{"compound": "W2MoCo2Ni7", "space_group": "C2/m, no. 12", "system": "-4.5% biaxial strain in (010), no Poisson relaxation", "method": "r2SCAN", "DOS within ~0.4 eV of EF [states/eV per atom]": 0.885, "E(ε) − E(0) [meV per atom]": 99.60, "average in-plane stress (tensile positive) [GPa]": -34.24}